Calculated properties

* Hg3Cd2Te5 [C2]: r²SCAN+rVV10 net spin moment 0.00 μ_B/atom
* Ag2Se [P-3m1]: HSE06 with spin-orbit coupling SOC-included electronic gap at the HSE06 level 0.00 eV, signed inversion gap at the HSE06 level (positive if normal, negative if inverted) -0.53 eV
* GeW2O7 [No. 2]: r²SCAN average volume per atom 13.3 A^3/atom
* SrZn2AsP [No. 14]: r²SCAN net spin moment 0.00 μ_B/atom
* Zn3NiS5 [Pmn21]: r²SCAN+rVV10 average volume per atom 18.0 A^3/atom
* GaTc3O12 [No. 146], without spin polarization: r²SCAN average volume per atom 12.2 A^3/atom
* TaRh3Ge3 [Pnma]: r²SCAN average volume per atom 15.6 A^3/atom
* TaOsIr [No. 40]: r²SCAN density 20.31 g/cm3, energy above the convex hull of competing phases 228 meV/atom, E_coh 8.01 eV per atom, electronic density of states at the Fermi level N(EF) 0.97 per eV per atom
* AgCuZnGeTe4 [No. 82]: r²SCAN+rVV10 calculated energy gap 0.00 eV
* Ag2CrSi [No. 99]: r²SCAN density 8.33 g/cm3, energy above the convex hull of competing phases 48 meV/atom, E_coh 3.54 eV per atom, electronic density of states at the Fermi level N(EF) 0.21 per eV per atom
* (101) ZnGa2S4 surface [No. 111]: r²SCAN (remark: may be polar) surface energy 0.75 J/m²
* CaBe4CN2 [P-3m1]: r²SCAN shear modulus G 100 GPa, Young's modulus 251 GPa
* NiAsO3 [No. 148]: r²SCAN+U net spin moment 0.40 μ_B/atom
* Li2BeF4 [No. 227]: r²SCAN shear modulus G 56 GPa, Young's modulus 139 GPa
* Cs3Ag2AuBi2 [No. 12]: r²SCAN average volume per atom 38.8 A^3/atom
* ReNBr [No. 59]: r²SCAN+rVV10 net spin moment 0.00 μ_B/atom
* Hg2MnF6 [No. 2]: r²SCAN+U+rVV10 density 7.34 g/cm3, energy above the convex hull of competing phases 24 meV/atom
* BaMnTaO5 [P-1]: r²SCAN+U heat of formation -2.96 eV per atom
* ZrSi2S6 [No. 14]: r²SCAN+rVV10 heat of formation -1.09 eV per atom
* SnNb2O7 [No. 15]: r²SCAN average volume per atom 12.1 A^3/atom
* Sc6Si [P63/mmc]: r²SCAN density 3.04 g/cm3, energy above the convex hull of competing phases 118 meV/atom, E_coh 4.31 eV per atom, electronic density of states at the Fermi level N(EF) 0.70 per eV per atom
* W2MoO7 [P1]: r²SCAN average volume per atom 11.5 A^3/atom
* VNiSb [F-43m]: r²SCAN+rVV10 largest local moment 1.88 μ_B, spontaneous magnetization 0.47 T, magnitude of the spin polarization at the Fermi level 100 %, magnetic energy difference ΔE = E_other − EFM (lowest-energy other order) 47 meV per magnetic atom
* (211) CsLi2As surface [No. 141]: r²SCAN (remark: perhaps lowered by a distortion) surface energy 0.30 J/m²
* TiSn3O5 [No. 12]: r²SCAN+rVV10 average volume per atom 16.4 A^3/atom
* CoNi2B [No. 62]: r²SCAN density 8.40 g/cm3, energy above the convex hull of competing phases 55 meV/atom, E_coh 5.22 eV per atom, electronic density of states at the Fermi level N(EF) 0.64 per eV per atom
* Cr5AlC4 [No. 194]: GGA-PBEsol average volume per atom 9.4 A^3/atom
* Mg5CBi2 [No. 164]: r²SCAN+rVV10 net spin moment 0.00 μ_B/atom
* Rh5AuC4 [No. 12]: r²SCAN average volume per atom 12.3 A^3/atom
* FeCr3O8 [Cmmm], (332) surface: r²SCAN work function Φ 6.64 eV
* Cs3Cu2Br9 [R-3c]: r²SCAN energy gain ΔE of the spin-spiral (SS) state vs. the lowest collinear state 1.8 meV per magnetic atom, spin-spiral rotation angle per unit length 226 ° per nm, spin-spiral wavelength λ 16 Å
* SrZr3CS5 [No. 36]: r²SCAN density 4.20 g/cm3, energy above the convex hull of competing phases 146 meV/atom, E_coh 5.80 eV per atom